| Compound | Symmetry | Case | Functional | Remark | Result | measured |
|---|---|---|---|---|---|---|
| AgInTiS3 (silver indium titanium sulfide) | - | (010)-cut slab, around 8 Å in thickness, indices relative to the ordered structure's axes, outermost In exchanged for Tl | DFT (r2SCAN) | doubtful: the gap is so narrow that the bands may be crossed or inverted | computed minimum direct band gap 0.085 eV | - |
| (010) InAl2B2As5 surface | Cm | slab thickness = 3.8 Å | HISS | doubtful: it includes the strain energy of another functional's geometry | γ_surf 0.58 J m-2 | - |
| Zr3Ni2Si4 | C2/m | (010) surface, 7.8 Å film | r2SCAN+rVV10 | - | γ_surf 2.25 J m-2 | - |
| HfB (hafnium boride) | Cmcm | - | optB88-vdW | doubtful: it includes the strain energy of another functional's geometry | enthalpy of formation -0.74 eV per atom | HfB (phase not stated): formation enthalpy -47 kcal/mol (298 K) |
| ordered GaSe0.75S0.25 | Cm | 2D sheet, 1-layer slab | DFT (r2SCAN) | doubtful | electron affinity 3.65 eV | - |
| V3AsN | Cmcm | (110) surface, 8.8 Å film | r2SCAN+D3(BJ)-ATM | - | γ_surf 2.21 J m-2 | - |
| Ca-Mg-Ga-Al compound CaMgGa2Al | I-4m2 | - | PET-OMat-S (machine-learned potential) | - | minimum optical phonon frequency ω_min at the Γ point (imaginary modes negative) 95.69 cm⁻¹ | - |
| V-Pd-Al compound V2Pd9Al | P4/mmm | tantalum substituting for vanadium, 1 of 8 replaced | DFT (r2SCAN) | - | substitutional energy -1.13 eV | - |
| (100) TlHF2 surface | I4/mcm | slab thickness = 11.7 Å | hybrid DFT (HSE06) | - | film thickness (nucleus to nucleus) 10.16 Å; minimum distance between any two atoms 1.017 Å | - |
| Zr-Mo-Al compound ZrMoAl6 | P4/mmm | neutral molybdenum vacancy, calculated in a cell of 32 atoms | r2SCAN+D3(BJ) | - | density of states within about 0.4 eV of the Fermi energy 0.250 states/eV per atom | - |
| ordered Ga0.25Al0.75Sb | Cc | titanium substituting for aluminum (site 1 of 3), 1 of 12 replaced | r2SCAN+D3(BJ)-ATM | - | total spin moment per cell 1 μB; maximum atom-resolved spin moment 0.945 μB | - |
| ordered Zr0.5Ti1.5Ru | P4/mmm | magnesium substituting for titanium (13-fold site), 1 of 12 replaced | SCAN | doubtful: it includes the strain energy of another functional's geometry | substitutional energy 0.76 eV | - |
| Nb-Ru-Ni-Al compound NbRu2NiAl2 | Amm2 | (010) surface, slab thickness = 4.2 Å | r2SCAN+rVV10 | - | γ_surf 2.46 J m-2 | - |
| (001) orthorhombic perovskite YInO3 surface | - | slab thickness = 10.9 Å | DFT (LDA) | doubtful: it includes the strain energy of another functional's geometry | γ_surf 1.60 J m-2 | - |
| Pt2B (platinum boride) | P63/mmc | scandium substituting for platinum, 1 of 16 replaced | DFT (r2SCAN) | - | a-axis lattice constant 2.972 Å; lattice parameter c 10.27 Å; ⟨d⟩ from the doped site to its 3 NNs 2.608 Å; relative variation of the volume per atom 2.102 % | - |
| BeCd2Zn5Te8 | R3m | neutral Te vacancy (site 3 of 8), 48-atom cell | hybrid DFT (HSE06) | - | computed largest gap near EF 1.598 eV; computed HOMO-LUMO gap 1.598 eV | - |